Cs2SiCl6 (Fm-3m) by MVS (remark: doubtful) → hole effective mass m_h* harmonically averaged over directions 2.852 m_0
tetragonal Sc3MgAg2 (P4/mmm) by DFT (PBEsol) → enthalpy of formation -0.2 eV atom⁻¹
orthorhombic HfTi2WN4 (Pmm2) by PBEsol+DMFT → largest persistent d-electron local moment in the paramagnet 0.199 Bohr magnetons, highest instantaneous on-site magnetic moment of the d electrons 1.458 Bohr magnetons, m*/m_band 1.144
cubic Ca2PdRh (Fm-3m) by PET-OMat-S (machine-learned potential) → enthalpy of formation -0.4 eV atom⁻¹
Heusler Co2FeSi, uniaxial strain ∥ [001]: -1.2% by r2SCAN meta-GGA → total magnetic moment per atom 1.5 Bohr magnetons per atom; vs experiment: unstrained Co2FeSi (full Heusler, Fm-3m): saturation moment per atom 1.48 μB
chalcopyrite lithium indium telluride by PET-OMat-S (machine-learned potential) → volume 34 Å3/atom
monoclinic Mg2AlGa3O8 (Cm) by HSE06 hybrid DFT → density 5.355 g/cc, average nearest-neighbor distance 1.939 angstrom, lattice constant a 9.428 angstrom, b-axis lattice constant 2.846 angstrom, c 9.539 angstrom, conventional-cell β 90.36 °
wurtzite cadmium(II) oxide, under biaxial strain of +3% in the (10-10) plane by r2SCAN meta-GGA → c 5.795 angstrom, density 6.476 g/cc, average nearest-neighbor distance 2.200 angstrom, minimum first-shell coordination distance d_min of O 2.200 angstrom, longest O bond length in the first coordination shell 2.221 angstrom, lattice strain Δd/d_0 of the (10-10) planes -4.486 %; vs experiment: unstrained CdO (cubic, Fm-3m): density 8.192 g/cm³
RbK2Cu3AsP (R3m) by DFT (PBEsol) (remark: doubtful) → electron band mass 0.36 m_0
chalcostibite CuSbS2 (Pnma), +1% uniaxial strain along [001], other dimensions held by DFT-LDA → computed min. direct gap 0.713 eV; vs experiment: unstrained CuSbS2 (Pnma): smallest direct gap 1.6 eV (300 K, optical absorption)
monoclinic Ba2SbNbO6 (C2/m) by MACE-MPA-0+D3(BJ) (machine-learned potential) → Hill-averaged shear modulus G_H 37.19 GPa, polycrystalline Young's modulus (Hill) 101.6 GPa, Hill-averaged Poisson ratio 0.366, longitudinal wave speed c_L in a polycrystal 5.324 km/s, isotropic aggregate V_S 2.444 km/s, Debye characteristic temperature from elastic data 328.1 K
MgSe (R3m), -1.6% uniaxial strain along [1-100] by r2SCAN meta-GGA → computed energy gap 3.3 eV; vs experiment: unstrained MgSe (zinc blende, F-43m): band gap 4.05 eV (300 K)
monoclinic Sn2PtS4Se2 (C2/m) by r2SCAN50 → computed energy gap 3.1 eV
orthorhombic TaMoRhPt (Pmmm) by HSE06 hybrid DFT → volume 15 Å3/atom
tetragonal Rh2FeAl (P4/mmm) by DFT (PBEsol) → enthalpy of formation -0.5 eV atom⁻¹
hexagonal SrAuSi (P-6m2) by PET-OMat-S (machine-learned potential) → C44 25.69 GPa, Hill-averaged Poisson ratio 0.300, longitudinal wave speed c_L in a polycrystal 3.651 km/s, isotropic aggregate V_S 1.952 km/s, Debye characteristic temperature from elastic data 222.5 K